Formula	Space group	Method	Formation energy [eV per atom]
MgTl2SiSe4	I-42m	PET-MAD-S 1.6 (machine-learned potential)	-0.80
Cs1 Rb3 Sb4 Sr4	No. 107	r2SCAN	-0.98